Boltzmann equation in PBEsol gives TaUFrO6 [#13] (temperature: 300) an average lattice thermal conductivity at 300 K from the Boltzmann transport equation (PBEsol) of 1.29 W/(m K), a lowest directional κ_L at 300 K from the PBEsol phonon Boltzmann transport equation of 1.24 W/(m K), a ratio of highest to lowest directional lattice thermal conductivity at 300 K from the Boltzmann transport equation with PBEsol of 1.08, a mean relative phonon linewidth at 300 K (BTE, PBEsol) of 5.9 % and a coherence fraction κ_C/κ_L at 300 K (PBEsol, BTE) of 47 %.

Boltzmann equation in PBEsol gives CuNaO2 [#62] (temperature: 300) an average lattice thermal conductivity at 300 K from the Boltzmann transport equation (PBEsol) of 10.50 W/(m K).

Boltzmann equation in PBEsol gives CaTh2N2F4 [I4/mmm] (temperature: 300) an average lattice thermal conductivity at 300 K from the Boltzmann transport equation (PBEsol) of 5.33 W/(m K).

Boltzmann equation in PBEsol gives 3C-SiC [#216] (temperature: 300) an average lattice thermal conductivity at 300 K from the Boltzmann transport equation (PBEsol) of 477.27 W/(m K), a lowest directional κ_L at 300 K from the PBEsol phonon Boltzmann transport equation of 477.27 W/(m K), a ratio of highest to lowest directional lattice thermal conductivity at 300 K from the Boltzmann transport equation with PBEsol of 1.00, a mean relative phonon linewidth at 300 K (BTE, PBEsol) of 0.1 % and a coherence fraction κ_C/κ_L at 300 K (PBEsol, BTE) of 1 %. When it is measured, the thermal conductivity is 4.9 W/(cm K) (β).